Simulation summary

Bi2RbF7 (#65) by r²SCAN -> average volume per atom 19.1 Å³/atom
Ag2Se (Cmce) by r²SCAN -> heat of formation -0.09 eV per atom; vs observed: Ag2Se (P212121): formation enthalpy -38 kJ/mol (298 K)